K2PbBr6 (I4/m)
functional: LAK
formation energy: -1.37 eV atom⁻¹

Zr3PO (R-3), R-3 atomic arrangement with 62% mixed pairs
functional: SevenNet-l3i5 (machine-learned potential)
formation energy: -1.47 eV atom⁻¹

InAl2N3 (Amm2)
functional: PET-OMAD-S (machine-learned potential)
formation energy: -0.73 eV atom⁻¹

CsNaMnCl4Br2 (I-4m2)
functional: r²SCAN
formation energy: -1.54 eV atom⁻¹

Gd2Ni8GaGe (Immm)
functional: GGA-PBEsol
formation energy: -0.51 eV atom⁻¹

Ca2CoAu3 (C2/m)
functional: r²SCAN
formation energy: -0.48 eV atom⁻¹

CuGaBr4 (I-4)
functional: AM05
formation energy: -0.75 eV atom⁻¹

Ti2WMoSe8 (Cm)
functional: r2SCAN+rVV10
formation energy: -0.86 eV atom⁻¹

AgAlSe2 (P42/m)
functional: OFR2
formation energy: -0.57 eV atom⁻¹

Pb3HgS4 (P-43m)
functional: HSE
formation energy: -0.28 eV atom⁻¹

Sc2NbB6 (P6/mmm)
functional: WC
remark: doubtful: it includes the strain energy of another functional's geometry
formation energy: -1.01 eV atom⁻¹

Nb4Cr2IrRh (P4/mmm)
functional: GGA-PBEsol
formation energy: -0.20 eV atom⁻¹

Co8Mn3AlGa4 (Pm-3m)
functional: HSE
remark: doubtful: it includes the strain energy of another functional's geometry
formation energy: -0.15 eV atom⁻¹

ZrO2 (P3121)
functional: DFT-LDA
remark: doubtful: it includes the strain energy of another functional's geometry
formation energy: -3.38 eV atom⁻¹
measured: ZrO2 (baddeleyite, P21/c): formation enthalpy -258.2 kcal/mol

TaS2 (P42/mnm)
functional: HSE06+D3(BJ)
formation energy: -1.08 eV atom⁻¹
measured: TaS2 (phase not stated): formation enthalpy -354 kJ/mol (298.15 K)

TaRuCoAl (Pmmm)
functional: DFT-LDA
formation energy: -0.47 eV atom⁻¹